We ran transition-state theory on ωB97M-V//r2SCAN+rVV10 on tricarbonyl(trimethylenemethane)ruthenium adsorbed on a full inhibitor layer of octylphosphonic acid (bound by OctPO3H2 + OH* → PC8H18O3* + H2O; 4.1 per nm²), less one molecule per cell, on amorphous SiO2 with 4.1×10¹⁴ OH/cm² (1.45 nm² supercell) (remark: not checked against measurements; one patch of a glass that a learned potential made; the reference layer relaxed to a lower form; the slab has a lower form; with estimated vibrations) and found that its 150 °C rate constant for desorption as the intact molecule, as log10(k/s⁻¹) is 11.5 and its 250 °C rate constant for desorption as the intact molecule, as log10(k/s⁻¹) is 12.6.
We ran transition-state theory on optB88-vdW//r2SCAN+rVV10 on (benzene)(1,3-cyclohexadiene)ruthenium adsorbed on a full inhibitor layer of butanethiol (bound by BuSH → C4H9S* + ½ H2; 6.1 per nm²) on Cu (111), bare (1.48 nm² supercell) (remark: not checked against measurements; with estimated vibrations) and found that its 150 °C rate constant for desorption as the intact molecule, as log10(k/s⁻¹) is 12.9.
We ran transition-state theory on rev-vdW-DF2//r2SCAN+rVV10 on bis(ethylcyclopentadienyl)ruthenium adsorbed on a full inhibitor layer of octylphosphonic acid (bound by OctPO3H2 → PC8H18O3* + ½ H2; 5.7 per nm²), less one molecule per cell, on Ru (0001), bare (1.57 nm² supercell) (remark: not checked against measurements; the reference layer relaxed to a lower form; with estimated vibrations) and found that its 150 °C rate constant for desorption as the intact molecule, as log10(k/s⁻¹) is 12.3.
We ran transition-state theory on rev-vdW-DF2//r2SCAN+rVV10 on Hf(NO3)4 adsorbed on a full inhibitor layer of (dimethylamino)trimethylsilane (bound by SiMe3(NMe2) + H* → SiC3H9* + C2H7N; 2.5 per nm²) on amorphous HfO2 with 6.7×10¹⁴ OH/cm² (1.19 nm² supercell) (remark: not checked against measurements; it binds more strongly between the inhibitors; one patch of a glass that a learned potential made; rates may be too high at low temperature; with estimated vibrations) and found that its 150 °C rate constant for desorption as the intact molecule, as log10(k/s⁻¹) is 12.3.